Computed values

r²SCAN run on Al8 Mg3 Sr3(012) [Immm, no. 71] finished: surface energy = 0.84 J/m²
r²SCAN run on C1 Mo1(106) [P42mc, no. 105] finished: surface energy = 3.45 J/m²
r2SCAN+rVV10 run on Al1 Br3 Cl4 Tl4(13-40) [P63, no. 173] finished: surface energy = 0.18 J/m²
r²SCAN run on Au2 Pt1 Zr1(001) [Pmmn, no. 59] finished: surface energy = 1.43 J/m²